{"compound": "KLiS", "space_group": "P6₃/mmc, #194", "method": "r2SCAN", "energy above hull [meV/atom]": 51, "cohesive energy [eV/atom]": 3.17, "density [g/cm³]": 1.90}
{"compound": "Ba₃Ga₂Pt₄", "space_group": "C2/m, #12", "method": "r2SCAN", "formation energy [eV per atom]": -0.87}
{"compound": "C₂₆H₃₀N₂NiO₄P₂S₄", "space_group": "P-1, #2", "method": "r²SCAN+rVV10", "nearest neighbours (H–C) [Å]": 1.08, "nearest neighbours (N–C) [Å]": 1.34, "nearest neighbours (C–O) [Å]": 1.35, "nearest neighbours (C–C) [Å]": 1.38, "nearest neighbours (P–O) [Å]": 1.61, "nearest neighbours (P–S) [Å]": 1.99}
{"compound": "B₄MgW", "space_group": "Immm, #71", "method": "r2SCAN", "colour CIELAB (L*)": 73, "colour CIELAB (a*)": 2, "colour CIELAB (b*)": 7, "colour CIELAB (C*)": 7}
{"compound": "Hf₃Ni₄P₄", "space_group": "Immm, #71", "method": "r2SCAN", "interband ε2 (3 eV)": 13, "interband ε2 (5 eV)": 9.9}
{"compound": "Ti5RhGa6", "space_group": "Immm", "method": "r2SCAN", "unscreened plasma energy of free electrons [eV]": 3.01, "least unscreened plasma energy over polarisations [eV]": 2.76, "lowest plasmon [eV]": 16.24, "plasmonic quality −ε1/ε2 at 633 nm": 0.05, "sunlight absorbed by an opaque piece [%]": 43, "daylight through a 10 nm film [%]": 25}
{"compound": "Ba₂O₄Rh", "space_group": "I4/mmm, #139", "method": "r2SCAN", "spin polarisation of current [%]": -51}
{"compound": "CaLa2S4", "space_group": "Pnma", "method": "r²SCAN + SOC", "valence spin splitting [meV]": 0.00, "valence spin splitting coefficient α [eV Å]": 0.00, "conduction spin splitting [meV]": 0.00, "conduction spin splitting coefficient α [eV Å]": 0.00}
{"compound": "AuBaGaZn₂", "space_group": "Imm2, #44", "method": "r2SCAN", "states at the Fermi level [per eV per atom]": 0.43}
{"compound": "MgRhZr", "space_group": "P4/nmm, #129", "method": "r2SCAN", "colour CIELAB (L*)": 78, "colour CIELAB (a*)": -1, "colour CIELAB (b*)": -4, "colour CIELAB (C*)": 4}
{"compound": "Mn₂Pd₈Pt", "space_group": "C2/m, #12", "method": "r2SCAN", "net magnetic moment [μB per atom]": 0.00}
{"compound": "KLaSe₄", "space_group": "P4/nbm, #125", "method": "r²SCAN+rVV10", "hole mass (in the ab plane) [m_e]": 0.40, "hole mass (along c) [m_e]": 27}
{"compound": "Fr₄O₄Ru", "space_group": "I4/m, #87", "method": "r²SCAN+rVV10", "field gradient Vzz (O) [×10²¹ V/m²]": -1.72, "field gradient's asymmetry (O)": 0.96, "quadrupole coupling size (O) [MHz]": 1.07, "highest NQR line (O) [MHz]": 0.284}
{"compound": "MnO₆TeY", "space_group": "C2/c, #15", "method": "r²SCAN+U", "field gradient Vzz (Te) [×10²¹ V/m²]": 6.58, "field gradient's asymmetry (Te)": 0.10}
{"compound": "As₄AuLa₂Pt₃", "space_group": "P-4m2, #115", "method": "r2SCAN", "permittivity at 633 nm (ε1)": 5.2, "permittivity at 633 nm (ε2)": 14}
{"compound": "AuN₂SnTi₄", "space_group": "P-6m2, #187", "method": "r2SCAN", "resistivity times mean free path along worst axis [×10⁻¹⁶ Ω m²]": 58.8}